Computed values

## copper lutetium selenide CuLuSe2 in P3m1, no. 156, lattice fixed to that of CuGaSe2
HSE06 results
remark: without LO-TO splitting
highest optical phonon frequency at Γ: 238 cm-1

## titanium zirconium tungsten nitride TiZrW2N4 in Amm2, no. 38
PET-OMAD-S (machine-learned potential) results
remark: without LO-TO splitting
highest optical phonon frequency at Γ: 669 cm-1

## BiNO2F6 in Cmmm
rVV10 results
remark: without LO-TO splitting
highest optical phonon frequency at Γ: 2317 cm-1

## Hf3S6Se4Zr2 in P3m1, no. 156
r²SCAN+D3(BJ) results
remark: without LO-TO splitting
highest optical phonon frequency at Γ: 345 cm-1

## francium lutetium selenide FrLuSe2 in R-3m, no. 166, under biaxial strain of +1.6% in the (10-10) plane, other dimensions fixed
PBEsol results
remark: without LO-TO splitting
highest optical phonon frequency at Γ: 163 cm-1

## radium gold fluoride RaAu2F6 in Immm, no. 71
PET-MAD-S 1.6 (machine-learned potential) results
remark: without LO-TO splitting
highest optical phonon frequency at Γ: 466 cm-1

## molybdenum niobium antimonide Mo2NbSb in P4_2/mmc, no. 131
PET-MAD-S 1.6 (machine-learned potential) results
remark: without LO-TO splitting
highest optical phonon frequency at Γ: 288 cm-1

## Ba2MgIn3 intermetallic in Cm, no. 8, (001) biaxial strain, ε = -1.5%
SevenNet-l3i5 (machine-learned potential) results
remark: without LO-TO splitting
highest optical phonon frequency at Γ: 189 cm-1

## FLi6O5P in F-43m, no. 216
SevenNet-l3i5 (machine-learned potential) results
remark: without LO-TO splitting
highest optical phonon frequency at Γ: 997 cm-1

## Ge4PbSi3 in R3m, no. 160, under biaxial strain of -2.25% in the (0001) plane, other dimensions fixed
PET-MAD-S 1.6 (machine-learned potential) results
remark: without LO-TO splitting
highest optical phonon frequency at Γ: 410 cm-1

## gallium aluminum bismuth antimonide Ga3Al2Bi3Sb2 in C2, no. 5, (001) biaxial strain, ε = +0.8%
r2SCAN results
remark: without LO-TO splitting
highest optical phonon frequency at Γ: 293 cm-1

## chalcopyrite ZnSnN2 in I-42d
r2SCAN results
remark: without LO-TO splitting
highest optical phonon frequency at Γ: 661 cm-1